According to DFT-HSE06, a (010) slab of La2Co2Ge2N [C2/m] (9.8 Å film) has a computed Eg of 0.0 eV.
According to optPBE-vdW, the (110) surface of Mg3Au2Zn2 [Cmmm] (11.9 Å film) has a surface energy γ of 1.0 J/m².